## gaseous CCl3Br⁻, doublet, anion of: bromotrichloromethane
ωB97X-D3(BJ) results
Hirshfeld charge on C: -0.08 e
partial charge per Cl atom (Hirshfeld): -0.10 e
Hirshfeld charge on Br: -0.63 e
C Hirshfeld spin population: 0.48
Hirshfeld N<sub>α</sub> − N<sub>β</sub> for each Cl atom: 0.07
Br Hirshfeld spin population: 0.30

## reaction Ru(C2H5)Cp(CO)2* → Ru(C2H4)Cp(CO)2* + H* on Ru(0001) precovered with 5.0 O per nm², slab cell with a surface area of 1.59 nm²
RPBE//rev-vdW-DF2 results
remark: the reactant is unbound in this method, so this means little
reaction barrier measured from the adsorbed reactant: 1.17 eV

## amorphous Ga<sub>2</sub>O<sub>3</sub> (a-Ga<sub>2</sub>O<sub>3</sub>), O atom (neighbours Ga at 1.91 Å (which has 5 O), Ga at 1.93 Å (4 O), Ga at 1.94 Å (3 O); 2.9 Å from the defect) at an O vacancy holding one H (charge 0; as H on metal; the missing O was bonded to 3 Ga; nearest metals Ga at 1.7 Å, Ga at 2.0 Å, Ga at 2.2 Å, Ga at 3.0 Å and Ga at 3.4 Å)
LAK on r2SCAN geometries results
remark: a learned potential made the glass; this form is never the stable one in HSE06
N<sub>s</sub>↑ − N<sub>s</sub>↓ in the atom's PAW sphere: 0.011 electrons
p-projected spin density integrated over the atomic PAW sphere: 0.046 electrons

## bare C54-TiSi<sub>2</sub>(001) vs. a-SiO<sub>2</sub> (4.1 OH/nm²), initial uptake of (1,3-cyclohexadiene)(p-cymene)ruthenium with no inhibitor, precursor supplied at 10 Pa
transition-state theory on rev-vdW-DF2//r2SCAN+rVV10 (no better than guessing on published processes) results
remark: this method missed its lab check on sticking probabilities; first steps on ideal surfaces, not a film's selectivity; one patch of a glass that a learned potential made; the limits are for a further step that takes 1 s or no time; the slab has a lower form; this approach missed its lab check on selectivity; uptake on SiO2 may be too low; uptake on TiSi2(001) may be too high
lower limit of lg(r_TiSi<sub>2</sub>(001)/r_SiO<sub>2</sub>) at 150 °C: 3.1
lower limit of lg(r_TiSi<sub>2</sub>(001)/r_SiO<sub>2</sub>) at 250 °C: 3.9
lower limit of lg(r_TiSi<sub>2</sub>(001)/r_SiO<sub>2</sub>) at 350 °C: 4.4
log10 of the TiSi<sub>2</sub>(001)/SiO<sub>2</sub> uptake rate ratio, upper limit, at 150 °C: 9.8
log10 of the TiSi<sub>2</sub>(001)/SiO<sub>2</sub> uptake rate ratio, upper limit, at 250 °C: 11.8
log10 of the TiSi<sub>2</sub>(001)/SiO<sub>2</sub> uptake rate ratio, upper limit, at 350 °C: 12.4

## fluorinated monoclinic ZrO2(-111), with 18.0 F per nm², ligand transfer F* + HCl → Cl* + HF, which hands Cl to a top Zr atom (originally bonded to 5 F and 3 O), 1.33 nm² cell
ωB97M-V//r2SCAN+rVV10 results
remark: not checked against measurements; the ligand ends on another atom; the starting site has a lower form; the surface is metastable, as it has a lower form
reaction energy ΔE = E(separated products) − E(separated reactants): 0.34 eV

## gaseous RhF(NH2), name: amidofluororhodium
binary-encounter-Bethe (BEB) theory on Hartree-Fock orbitals with an ωB97M-V threshold results
remark: not checked against measurements; its ionization threshold is unsure; Hartree-Fock's electronic state may differ from DFT's; a ground state's spin is unsure
total electron ionization cross section at 10 eV: 0.0468 Å²
total electron ionization cross section at 12 eV: 0.263 Å²
total electron ionization cross section at 15 eV: 0.838 Å²
total electron ionization cross section at 20 eV: 2.36 Å²
total electron ionization cross section at 30 eV: 4.84 Å²
total electron ionization cross section at 50 eV: 7.15 Å²

## the gas-phase insertion InCl3 + SiF2 → In(SiClF2)Cl2
ωB97X-D3(BJ) results
first reactant's reacting In–Cl bond length: 2.28 Å
first-reactant Mayer bond order for the In–Cl bond that undergoes reaction: 1.06
Hirshfeld atomic charge on indium in reactant 1: 0.67 e

## cubic yttrium(III) oxide in Ia-3, vacancy-assisted diffusion of substitutional aluminum on yttrium sites, path: the lowest for long-range travel, charge -3
GGA-PBEsol results
remark: a rival form or path lies close; not checked against measurements
ΔP<sub>min</sub>, lowest principal value of the transition-state elastic dipole tensor less the orientational average of the ground-state one (P > 0 for expansion): -4.6 eV
ΔP<sub>2</sub> (ΔP<sub>1</sub> ≤ ΔP<sub>2</sub> ≤ ΔP<sub>3</sub>), principal values of the saddle-point elastic dipole minus the orientation-averaged ground-state dipole, positive = expansive: 11.3 eV
largest principal value of the saddle-point elastic dipole tensor relative to the orientationally averaged ground-state dipole tensor (positive for lattice expansion): 15.0 eV

## tetragonal tantalum monophosphide in I4<sub>1</sub>md, unsupported 1.74-nm-thick nanosheet with (112) faces, made, asymmetric slab of 16 atomic layers, Ta-terminated top surface
RPBE on rescaled r2SCAN geometries results
remark: not checked against measurements
E − E<sub>bulk</sub> per atom at 0 K: 0.235 eV atom⁻¹
excess energy normalized by the nominal surface area at 0 K: 2.05 J m⁻²

## Si(111) with one F on each top Si atom, etch step ClF(g) → Cl (on the site's own Si) + F (on the site's own Si), with the surface's Si-Si (the named bond) and Si-F parted (the first reaction of ClF near the Si-Si back bond of (*Si)3SiF), 1.15 nm² slab cell
transition-state theory on r2SCAN+rVV10 results
remark: this method missed its lab check on barriers; another bond may react more easily
common logarithm of the reaction frequency per free site in s⁻¹ at 25 °C, gas supplied at 1 Torr: -2.3
common logarithm of the reaction frequency per free site in s⁻¹ at 250 °C, gas supplied at 1 Torr: 0.0
common logarithm of the reaction frequency per free site in s⁻¹ at 600 °C, gas supplied at 1 Torr: 1.4
common logarithm of the elementary-step rate constant in s⁻¹ at 25 °C, referenced to the adsorbed state: 5.5
common logarithm of the elementary-step rate constant in s⁻¹ at 250 °C, referenced to the adsorbed state: 8.7

## amorphous Ga-Zn-O with Ga:Zn = 1:2, Zn atom (neighbours O at 1.93, 1.94, 1.96 and 1.97 Å; nearest metal Zn at 2.78 Å; 4.0 Å from the defect) at an O vacancy (charge +1; the missing O was bonded to 1 Ga and 3 Zn; nearest metals Zn at 2.0 Å, Zn at 2.1 Å, Zn at 2.3 Å, Zn at 3.0 Å and Ga at 3.0 Å)
r²SCAN results
remark: not checked against measurements; a learned potential made the glass; the isotropic part lacks core polarization; this form is never the stable one in HSE06
zinc-67 isotropic hyperfine constant: -9.0 MHz
smallest-magnitude principal component of the zinc-67 hyperfine interaction: -8.5 MHz
⁶⁷Zn HFC tensor principal value of intermediate magnitude: -8.9 MHz
largest-magnitude ⁶⁷Zn A-tensor principal component: -9.5 MHz

## a-InGaZnO (In:Ga:Zn = 1:1:4), O atom (bonded to 4 Zn at 1.90 to 2.01 Å), sample 3, generated by quenching, no defect introduced
HSE06 on r2SCAN geometries results
remark: such values missed their lab check; a learned potential made the glass
NQCC C_Q for ¹⁷O: -1.46 MHz

## the reaction Al(N(CH3)2)2* → Al(N(CH3)2)* + N(CH3)2* on Al/Ir-terminated IrAl(110)
rev-vdW-DF2 results
remark: this method missed its lab check
reaction barrier measured from the adsorbed reactant: 0.99 eV

## Si2N2O in Cmc21, F on O's site, in its lowest form at each charge
DD-r2SCAN results
remark: not checked against measurements
(-1/+1) thermodynamic transition level above the valence band edge: 4.85 eV
shift per unit pressure of the (+1/-1) defect level measured from the valence band edge, E<sub>T</sub> − E<sub>V</sub>: -7 meV/GPa
pressure dependence of the (+1/-1) level depth below E<sub>C</sub>, d(E<sub>C</sub> − E<sub>T</sub>)/dP: 70 meV/GPa

## ion-pair production in the gas phase (e + BrF<sub>3</sub> → BrF<sub>2</sub>⁺ + F⁻ + e)
B2GP-PLYP-D3(BJ)//ωB97X-D3(BJ) results
remark: not checked against measurements
thermodynamic energy threshold E<sub>thr</sub> at 0 K: 9.48 eV

## Al(CH<sub>3</sub>)<sub>2</sub>* + WCl<sub>5</sub>* → Al(CH<sub>3</sub>)<sub>2</sub>Cl* + WCl<sub>4</sub>* on W(110)
r2SCAN+rVV10//rev-vdW-DF2 results
remark: this method puts whole depositions too far uphill
energy change of the surface reaction, each species adsorbed on its own: -0.55 eV